First-principles data

Crystal, Symmetry, Case, Theory, Remark, Result
Mo4S3Se2Te3, "Pm, #6", -, PBE+D3(BJ), -, volume 20.5 Å³ per atom
ordered AlP0.5As0.5, "R3m, #160", "(11-20)-oriented surface, 3.9 Å thick layer", revPBE, doubtful: it includes the strain energy of another functional's geometry, surface energy 0.54 J/m²
Y2Pt2BiSb, "R3m, #160", -, DFT (PBE), -, bulk modulus 93 GPa
VSnSe4, "P2/m, #10", "sheet, 1-layer slab", vdW-DF-cx, -, net moment 0.17 μB per atom